## the reaction CpH* → (Cp)* + H* on Si-terminated hexagonal MoSi2(10-11)
r2SCAN+rVV10//rev-vdW-DF2 results
remark: the same calculation in rev-vdW-DF2 missed its lab check
E$_{TS}$ − E$_{IS}$, with the adsorbed reactant as initial state: 1.00 eV
transition-state energy relative to the gas-phase reactant: -0.53 eV

## Ni(CH$_{2}$CHCH$_{2}$)$_{2}$* → Ni(CH$_{2}$CHCH$_{2}$)* + CH$_{2}$CHCH$_{2}$* step on the Ni-terminated (100) facet of δ-Ni$_{2}$Si, indexed with b < a < c
RPBE//rev-vdW-DF2 results
E$_{TS}$ − E$_{IS}$, with the adsorbed reactant as initial state: 0.13 eV
transition-state energy relative to the gas-phase reactant: -1.05 eV

## the reaction Al(CH3)3Cl* → Al(CH3)2Cl* + CH3* on Al-terminated Al3Ta(110)
r2SCAN+rVV10//rev-vdW-DF2 results
remark: the same calculation in rev-vdW-DF2 missed its lab check; an earlier saddle may be higher
E$_{TS}$ − E$_{IS}$, with the adsorbed reactant as initial state: 0.40 eV

## reaction RuCp2* → Ru(Cp)* + (Cp)* on Ru(0001) precovered with 10.1 O per nm², 1.59 nm² cell
rev-vdW-DF2 results
remark: this method missed its lab check on clean surfaces' barriers; includes a transfer of charge that depends on the cell, and is probably overstated; DFT didn't follow the whole path
E$_{TS}$ − E$_{IS}$, with the adsorbed reactant as initial state: 2.02 eV

## formation of Cu(acac)* and acac* from Cu(acac)2* on Cu(111), acac: acetylacetonate
r2SCAN+rVV10//rev-vdW-DF2 results
remark: the same calculation in rev-vdW-DF2 missed its lab check
E$_{TS}$ − E$_{IS}$, with the adsorbed reactant as initial state: 0.10 eV
transition-state energy relative to the gas-phase reactant: -1.91 eV

## the reaction CH3CHO* → CH2CHO* + H* on Mo(110)
optB88-vdW//rev-vdW-DF2 results
remark: the same calculation in rev-vdW-DF2 missed its lab check
E$_{TS}$ − E$_{IS}$, with the adsorbed reactant as initial state: 0.38 eV
transition-state energy relative to the gas-phase reactant: -1.71 eV

## the reaction CHCHCH* → CHCHC* + H* on Si-terminated C54-TiSi2(111)
rev-vdW-DF2 results
remark: this method missed its lab check
E$_{TS}$ − E$_{IS}$, with the adsorbed reactant as initial state: 1.42 eV

## direct dissociation of CF* to adsorbed C and adsorbed F over Ir(111)
r2SCAN+rVV10//rev-vdW-DF2 results
remark: the same calculation in rev-vdW-DF2 missed its lab check
E$_{TS}$ − E$_{IS}$, with the adsorbed reactant as initial state: 1.59 eV

## CH$_{2}$C(O)CHC(CH$_{2}$)O* dissociation to CH$_{2}$C(O)CHC(CH)O* + H* at the (211) surface of rhodium
RPBE//rev-vdW-DF2 results
E$_{TS}$ − E$_{IS}$, with the adsorbed reactant as initial state: 0.78 eV

## dissociation of adsorbed Si$_{2}$H$_{6}$ into 2 adsorbed SiH$_{3}$ on the Si-terminated CoSi$_{2}$(111) surface
RPBE//rev-vdW-DF2 results
remark: an adsorbed state has a lower form, perhaps behind a barrier; the reactant is unbound in this method, so this means little
E$_{TS}$ − E$_{IS}$, with the adsorbed reactant as initial state: 0.98 eV

## reaction Al(CH$_{3}$)Br(a) → Al(CH$_{3}$)(a) + Br(a) on Al-terminated γ-TiAl(110)
r2SCAN+rVV10//rev-vdW-DF2 results
remark: the same calculation in rev-vdW-DF2 missed its lab check; the slab's lower magnetic state isn't used
E$_{TS}$ − E$_{IS}$, with the adsorbed reactant as initial state: 0.11 eV

## CH$_{3}$CHCHC(CH$_{3}$)O(ads) → CH$_{3}$CCHC(CH$_{3}$)O(ads) + H(ads) on Al-terminated θ-phase CuAl$_{2}$(001)
RPBE//rev-vdW-DF2 results
E$_{TS}$ − E$_{IS}$, with the adsorbed reactant as initial state: 1.28 eV
transition-state energy relative to the gas-phase reactant: 0.09 eV